Calculated properties

| crystal | symmetry | method | remark | highest zone-center phonon [cm-1] |
|---|---|---|---|---|
| Rb2CaZn2S4 | C2/m | PBEsol | without LO-TO splitting | 324 |
| TaRh | No. 51 | SevenNet-0 (machine-learned potential) | without LO-TO splitting | 152 |